Calculated properties

DFT-PBEsol predicts that HfAu2 (I4/mmm, #139) has an average DOS within approximately ±0.2 eV of the Fermi level of 0.481 states/eV per atom and a ⟨vF⟩ of 3.067 10⁵ m/s.
r²SCAN-L predicts that LaPtAuIn (R3m) has an average DOS within approximately ±0.2 eV of the Fermi level of 0.592 states/eV per atom and a ⟨vF⟩ of 5.691 10⁵ m/s.
DFT-PBEsol predicts that Mo6IrPt (P4/mmm, #123) has an average DOS within approximately ±0.2 eV of the Fermi level of 0.919 states/eV per atom, a G_VRH of 116.8 GPa, a modulus of elasticity (Hill average) of 309.4 GPa, a single-crystal elastic constant C11 of 383.6 GPa, a single-crystal elastic constant C12 of 250.7 GPa and a single-crystal elastic constant C13 of 247.3 GPa.
DFT-r2SCAN predicts that A15 V3Pt ((001) biaxial strain, ε∥ = +2.4%, ε⊥ = 0) has an average DOS within approximately ±0.2 eV of the Fermi level of 1.418 states/eV per atom, an energy difference ΔE with respect to the unstrained lattice of 26.24 meV per atom and a mean biaxial stress (tension positive) of 12.04 GPa.
DFT-HSE06 predicts that In2Al2N3As (Pm, #6) ((001)-plane biaxial strain: -3%) has an average DOS within approximately ±0.2 eV of the Fermi level of 0.081 states/eV per atom, an energy difference ΔE with respect to the unstrained lattice of 19.27 meV per atom and a mean biaxial stress (tension positive) of -7.098 GPa.
LDA (VWN) gives Sc2WB6 (P6/mmm, #191) an average DOS within approximately ±0.2 eV of the Fermi level of 0.119 states/eV per atom.
rSCAN gives InTe (Fm-3m) (-2.4% biaxial strain in the (111) plane) an average DOS within approximately ±0.2 eV of the Fermi level of 0.460 states/eV per atom, a ⟨vF⟩ of 9.750 10⁵ m/s, an energy difference ΔE with respect to the unstrained lattice of 7.158 meV per atom and a mean biaxial stress (tension positive) of -1.726 GPa.
vdW-DF-C09 predicts that MoN (P63/mmc) (at 6 GPa) has an average DOS within approximately ±0.2 eV of the Fermi level of 0.380 states/eV per atom.
TASK predicts that C54 TiSi2 ((010)-plane biaxial strain: +1%) has an average DOS within approximately ±0.2 eV of the Fermi level of 0.326 states/eV per atom.
DFT-HSE06 gives CaLa2InN (P4/mmm, #123) an average DOS within approximately ±0.2 eV of the Fermi level of 0.229 states/eV per atom, a G_VRH of 47.93 GPa, a modulus of elasticity (Hill average) of 115.8 GPa, a single-crystal elastic constant C11 of 132.0 GPa, a single-crystal elastic constant C12 of 40.31 GPa and a single-crystal elastic constant C13 of 36.58 GPa.
DFT (LDA) gives MgRuAs (P4/nmm, #129) an average DOS within approximately ±0.2 eV of the Fermi level of 0.558 states/eV per atom.
AM05 predicts that InPb (P4/mmm, #123) has an average DOS within approximately ±0.2 eV of the Fermi level of 0.490 states/eV per atom and a ⟨vF⟩ of 12.73 10⁵ m/s.
TASK gives SrInSn (P63mc, #186) an average DOS within approximately ±0.2 eV of the Fermi level of 0.455 states/eV per atom.
DFT (LDA) gives CaMgPd6 (P4/mmm) an average DOS within approximately ±0.2 eV of the Fermi level of 0.912 states/eV per atom.
mBEEF predicts that Cd5Zn (P-6m2, #187) (lattice fixed to that of Mg5Zn) has an average DOS within approximately ±0.2 eV of the Fermi level of 0.335 states/eV per atom.
DFT-PBEsol gives Rh2Sb (P63/mmc, #194) an average DOS within approximately ±0.2 eV of the Fermi level of 0.965 states/eV per atom, a direction-averaged ωp of 4.818 eV, a Drude ħω_p (ab-plane component) of 5.131 eV, an intraband plasma frequency ωp (E ∥ c) of 4.120 eV, a (ρλ)_avg over directions of 10.73 10⁻¹⁶ Ω m² and a basal-plane ρλ of 10.12 10⁻¹⁶ Ω m².
r²SCAN+D3(BJ) gives NbTi2Se6 (R-3, #148) an average DOS within approximately ±0.2 eV of the Fermi level of 0.462 states/eV per atom.
DFT-HSE06 gives HfTaCSb (P63mc) an average DOS within approximately ±0.2 eV of the Fermi level of 0.193 states/eV per atom.
HISS predicts that Ti2TaS5Se (P3m1) (at 6 GPa) has an average DOS within approximately ±0.2 eV of the Fermi level of 0.224 states/eV per atom.
rSCAN predicts that ordered CGe0.4Si0.6 (Imm2, #44) has an average DOS within approximately ±0.2 eV of the Fermi level of 0.285 states/eV per atom.
DFT (LDA) gives V2AlC MAX phase (P63/mmc, #194) ((10-10)-plane biaxial strain: -0.5%) an average DOS within approximately ±0.2 eV of the Fermi level of 0.559 states/eV per atom.
DFT (LDA) gives HfZrRh4 (F-43m) an average DOS within approximately ±0.2 eV of the Fermi level of 0.994 states/eV per atom.
LDA+SOC predicts that Zr2PdSb3 (P-4m2, #115) ((001)-plane biaxial strain: -1.5%) has an average DOS within approximately ±0.2 eV of the Fermi level of 0.544 states/eV per atom.
DFT-r2SCAN gives TaSi2C3 (P3m1, #156) (uniaxial [0001] strain of +2%, laterally clamped) an average DOS within approximately ±0.2 eV of the Fermi level of 0.363 states/eV per atom, an energy difference ΔE with respect to the unstrained lattice of 6.410 meV per atom and a σ (uniaxial, tension positive) of 8.582 GPa.